Computed values

diffusion Monte Carlo on cohesion (with LDA's fixed nodes) gives S (space group R$\bar{3}$, no. 148) a DMC cohesive energy of 2.80 eV per atom. In experiments on S (Fddd), the cohesive energy is 276.98 kJ/mol (atomisation enthalpy from standard state).